Calculated properties

We ran r2SCAN+rVV10 on InRbCs2O3 in C2/m and found that its B_0 is 37 GPa.